Calculated properties

HSE06+D3 predicts that BeBrCl (Cmc2_1) has a volume of 22 Å³ per atom.

r2SCAN gives NaEuMo2O8 (sodium europium double molybdate) (P-3m1) a volume of 17 Å³ per atom.

r2SCAN gives Lu10Mn12CuC18 (Cm) a volume of 12 Å³ per atom.

r2SCAN+U predicts that NiMnO2(OH)2 (P2_1) has a volume of 8 Å³ per atom.

r2SCAN predicts that LiMg2In (Fm-3m) has a volume of 21 Å³ per atom.

r2SCAN+rVV10 predicts that ordered Ba2Hg0.5Zn0.5P2 (Cm) has a volume of 30 Å³ per atom.

HSE06 predicts that SmMoO4Cl (C2/m) has a volume of 18 Å³ per atom.

PBE gives Zr3Ni3Bi4 (I-43d) (spin-restricted) a volume of 21 Å³ per atom.

r2SCAN+rVV10 gives PtTeS (P6_3/mmc) a volume of 25 Å³ per atom.

r2SCAN+rVV10 predicts that Mg6BiSb3 (P3m1) has a volume of 26 Å³ per atom.

r2SCAN predicts that Tc3Os (P63/mmc) has a volume of 14 Å³ per atom.

HSE06 predicts that TlCaF3 (R3c) has a volume of 18 Å³ per atom.